Simulation summary

WSrO4 in R-3m, no. 166 by HSE06 → calculated energy gap 2.82 eV
ScAuGe in P63mc, -0.5% uniaxial strain along [11-20] by HSE06 → calculated energy gap 0.00 eV
PdFe4Hf in F-43m, no. 216 by PBEsol+SOC → calculated energy gap 0.00 eV
RuNb5 in P4/mmm, no. 123, uniaxial strain ∥ [100]: +1.6%, transverse dimensions constant by rVV10 → calculated energy gap 0.00 eV
InCd2KTe4 in I-42m, no. 121 by r2SCANh → calculated energy gap 1.53 eV
ordered Cd0.6Zn0.4S in R3m, no. 160 by DSH → calculated energy gap 2.79 eV
PbHgTeSe in Pmm2, no. 25 by HISS+SOC → calculated energy gap 0.27 eV
NbAg3Se2Te2 in Cmm2, no. 35 by evGW0@r2SCAN → calculated energy gap 2.21 eV
Cd4Mg2Se3STe2 in P1, no. 1 by PBE0 → calculated energy gap 2.66 eV
W3RuCN3 in P-6m2, no. 187, lattice parameters set to NbW3CN3 values by HSE12 → calculated energy gap 0.00 eV
SnPb2Si5 in Cm by PBEsol → calculated energy gap 0.00 eV
W5TaTi2 in C2/m, no. 12, under biaxial strain of +3% in the (001) plane by LDA → calculated energy gap 0.00 eV
NaCsSeF6 in P312, no. 149, under biaxial strain of -2% in the (0001) plane by DD-r2SCANH → calculated energy gap 8.63 eV
Al3P2As in I-4m2, no. 119, under biaxial strain of +1% in the (001) plane by vdW-DF-cx → calculated energy gap 1.38 eV
CuRhMo2 in P4/mmm, no. 123, lattice parameters set to Mo2RhPt values by vdW-DF2 → calculated energy gap 0.00 eV
Ge2N2O in Cmc2_1, no. 36, -1% strain applied along the [010] axis by HSE06 → calculated energy gap 4.44 eV
CaZnPN in P4/nmm by HSE06 → calculated energy gap 0.00 eV
Bi2O2Te in I4/mmm, +1.6% biaxial strain in the (001) plane by TPSS → calculated energy gap 0.00 eV
Ta2O5 in Pmmn, no. 59, +2% strain applied along the [001] axis by DSH → calculated energy gap 5.28 eV; vs measured: unstrained Ta2O5 (phase not stated): band gap = 4.0 eV (approximate)
Nb2HfTe6 in P-31m, no. 162 by LDA+SOC → calculated energy gap 0.00 eV
Yb4Sb2O in I4/mmm, no. 139, lattice parameters set to Eu4Sb2O values by HSE06 (remark: doubtful) → calculated energy gap 1.02 eV
GaIn4P3As2 in Imm2, no. 44 by GW (G₀W₀@r2SCAN) → calculated energy gap 0.97 eV
SnCu2SiO6 in Pmm2, no. 25, +2.25% [100]/[010] shear strain by HISS (remark: not the ground state) → calculated energy gap 3.76 eV
Hg2Mg2SSe3 in P3m1, no. 156, under biaxial strain of -1% in the (10-10) plane by r²SCAN → calculated energy gap 0.47 eV